Computed values

Q: What does harmonic transition-state theory on r²SCAN+rVV10//rev-vdW-DF2 give for the reaction MoH2Cp2* + O* → MoH2(cyclo[CCHCHCHCH])(Cp)* + OH* on Mo(110) (remark: the same calculation in rev-vdW-DF2 missed its lab check on barriers; an adsorbate's ring lies on the surface, and has nearly left its metal)?
A: The log10 of the forward rate constant in s⁻¹ (200 °C, per site at unit coverages) is -3.9, the log10 of the forward rate constant in s⁻¹ (300 °C, per site at unit coverages) is -0.9, the log10 of the forward rate constant in s⁻¹ (400 °C, per site at unit coverages) is 1.1 and the log10 of the backward rate constant in s⁻¹ (300 °C, per site at unit coverages) is 2.1.